{"compound": "V₂Li₂MgBaO₈", "space_group": "P3̄, No. 147", "method": "PET-OMAD-S (machine-learned potential)", "elastic constant C44 [GPa]": 42.22, "Poisson's ratio (Hill average)": 0.272, "longitudinal speed of sound in a polycrystal [km/s]": 5.885, "transverse speed of sound in a polycrystal [km/s]": 3.295, "elastic Debye temperature [K]": 476.6}
{"compound": "magnesium silver tin selenide MgAg₂SnSe₄", "space_group": "P4̄2m, No. 111", "method": "GGA-PBEsol", "density of states within about 0.2 eV of the Fermi level [states/eV per atom]": 0.095}